When Ti5Ru3 (P4/mmm) is calculated with PBEsol+DMFT, the largest persistent d-electron local moment in the paramagnet is 0.094 μB, the max. instantaneous d moment is 1.621 μB and the quasiparticle mass renormalisation is 1.139.
When LaMn2AlGaB (P4mm) is calculated with PBEsol+DMFT, the largest persistent d-electron local moment in the paramagnet is 1.200 μB, the max. instantaneous d moment is 2.224 μB and the quasiparticle mass renormalisation is 2.649.
We ran PBEsol+DMFT on Mn3FeAg2Al6 (I4mm) and found that its largest persistent d-electron local moment in the paramagnet is 2.174 μB and its max. instantaneous d moment is 2.690 μB.
When FeCoS2 (P-4m2) is calculated with PBEsol+DMFT, the largest persistent d-electron local moment in the paramagnet is 0.327 μB, the max. instantaneous d moment is 1.927 μB and the quasiparticle mass renormalisation is 1.371.
We ran PBEsol+DMFT on RbRhO2 (R-3m) and found that its largest persistent d-electron local moment in the paramagnet is 0.006 μB and its max. instantaneous d moment is 1.024 μB.
When Pb2SnNbO6 (R3m) is calculated with PBEsol+DMFT, the largest persistent d-electron local moment in the paramagnet is 0.273 μB, the max. instantaneous d moment is 1.453 μB and the quasiparticle mass renormalisation is 1.205.
We ran PBEsol+DMFT on TaMoCN (R3m) and found that its largest persistent d-electron local moment in the paramagnet is 0.126 μB, its max. instantaneous d moment is 1.730 μB and its quasiparticle mass renormalisation is 1.121.
When V2In (I4/mmm) (+3% uniaxial strain along [001]) is calculated with PBEsol+DMFT, the largest persistent d-electron local moment in the paramagnet is 0.305 μB, the max. instantaneous d moment is 1.939 μB and the quasiparticle mass renormalisation is 1.384.
When NbW (Cmmm) is calculated with PBEsol+DMFT, the largest persistent d-electron local moment in the paramagnet is 0.059 μB, the max. instantaneous d moment is 1.711 μB and the quasiparticle mass renormalisation is 1.047.
When CaNi3ZnAl (P2/m) is calculated with PBEsol+DMFT, the largest persistent d-electron local moment in the paramagnet is 0.086 μB, the max. instantaneous d moment is 0.964 μB and the quasiparticle mass renormalisation is 1.286.
When FeRu2In (R-3m) is calculated with PBEsol+DMFT, the largest persistent d-electron local moment in the paramagnet is 2.683 μB and the max. instantaneous d moment is 2.889 μB.
We ran PBEsol+DMFT on ZrNiSi (P4/nmm) and found that its largest persistent d-electron local moment in the paramagnet is 0.107 μB, its max. instantaneous d moment is 1.000 μB and its quasiparticle mass renormalisation is 1.228.
When TiNbGaAl (Pmmm) is calculated with PBEsol+DMFT, the largest persistent d-electron local moment in the paramagnet is 0.143 μB, the max. instantaneous d moment is 1.712 μB and the quasiparticle mass renormalisation is 1.152.
We ran PBEsol+DMFT on Ta2WCo (Fm-3m) (keeping the Ta2WRu lattice) and found that its largest persistent d-electron local moment in the paramagnet is 0.701 μB, its max. instantaneous d moment is 1.583 μB and its quasiparticle mass renormalisation is 1.827.
We ran PBEsol+DMFT on CdNbPt2 (P4/mmm) and found that its largest persistent d-electron local moment in the paramagnet is 0.118 μB, its max. instantaneous d moment is 1.725 μB and its quasiparticle mass renormalisation is 1.072.
When Heusler MnCo2Sn (under +3.38% shear between [110] and [001]) is calculated with PBEsol+DMFT, the largest persistent d-electron local moment in the paramagnet is 3.556 μB and the max. instantaneous d moment is 3.705 μB.
We ran PBEsol+DMFT on RhCu7 (Fm-3m) and found that its largest persistent d-electron local moment in the paramagnet is 0.082 μB, its max. instantaneous d moment is 1.105 μB and its quasiparticle mass renormalisation is 1.047.
We ran PBEsol+DMFT on Ni4TiGe3 (Im-3m) and found that its largest persistent d-electron local moment in the paramagnet is 0.275 μB, its max. instantaneous d moment is 1.626 μB and its quasiparticle mass renormalisation is 1.277.
We ran PBEsol+DMFT on Ca2NiPd (Fm-3m) and found that its largest persistent d-electron local moment in the paramagnet is 0.102 μB, its max. instantaneous d moment is 0.848 μB and its quasiparticle mass renormalisation is 1.212.
We ran PBEsol+DMFT on AgNi2InSb (P3m1) (keeping the CoNi2InSb lattice) and found that its largest persistent d-electron local moment in the paramagnet is 0.034 μB, its max. instantaneous d moment is 0.925 μB and its quasiparticle mass renormalisation is 1.159.
We ran PBEsol+DMFT on TiFeIrZn (F-43m) and found that its largest persistent d-electron local moment in the paramagnet is 1.042 μB, its max. instantaneous d moment is 1.988 μB and its quasiparticle mass renormalisation is 1.876.
We ran PBEsol+DMFT on MgTiGa2 (P4/mmm) (uniaxial strain ∥ [001]: +0.8%) and found that its largest persistent d-electron local moment in the paramagnet is 0.250 μB, its max. instantaneous d moment is 1.692 μB and its quasiparticle mass renormalisation is 1.274.
We ran PBEsol+DMFT on Fe3Cu (P63/mmc) and found that its largest persistent d-electron local moment in the paramagnet is 1.949 μB, its max. instantaneous d moment is 2.459 μB and its quasiparticle mass renormalisation is 5.179.
When RuIrGe2 (Pmc2_1) is calculated with PBEsol+DMFT, the largest persistent d-electron local moment in the paramagnet is 0.034 μB, the max. instantaneous d moment is 1.435 μB and the quasiparticle mass renormalisation is 1.068.
When Ti3Ni2Ga (P4/mmm) is calculated with PBEsol+DMFT, the largest persistent d-electron local moment in the paramagnet is 0.316 μB, the max. instantaneous d moment is 1.663 μB and the quasiparticle mass renormalisation is 1.344.
We ran PBEsol+DMFT on LaCoSi (P4/nmm) and found that its largest persistent d-electron local moment in the paramagnet is 0.286 μB, its max. instantaneous d moment is 1.408 μB and its quasiparticle mass renormalisation is 1.509.
When IrNiCu (P3m1) is calculated with PBEsol+DMFT, the largest persistent d-electron local moment in the paramagnet is 0.233 μB, the max. instantaneous d moment is 1.024 μB and the quasiparticle mass renormalisation is 1.472.
We ran PBEsol+DMFT on MgMnO2 (P4/mmm) (remark: not the ground state) and found that its largest persistent d-electron local moment in the paramagnet is 4.827 μB and its max. instantaneous d moment is 4.844 μB.
We ran PBEsol+DMFT on RuPt2Al4 (R-3m) (-2% uniaxial strain along [0001]) and found that its largest persistent d-electron local moment in the paramagnet is 0.049 μB, its max. instantaneous d moment is 1.365 μB and its quasiparticle mass renormalisation is 1.052.
We ran PBEsol+DMFT on Lu2CuO4 (Cmce) and found that its largest persistent d-electron local moment in the paramagnet is 0.795 μB and its max. instantaneous d moment is 0.920 μB.
We ran PBEsol+DMFT on CrP (Cmcm) and found that its largest persistent d-electron local moment in the paramagnet is 0.341 μB, its max. instantaneous d moment is 1.920 μB and its quasiparticle mass renormalisation is 1.346.
We ran PBEsol+DMFT on FeAsS4 (C2/m) (remark: not the ground state) and found that its largest persistent d-electron local moment in the paramagnet is 1.034 μB, its max. instantaneous d moment is 1.786 μB and its quasiparticle mass renormalisation is 2.970.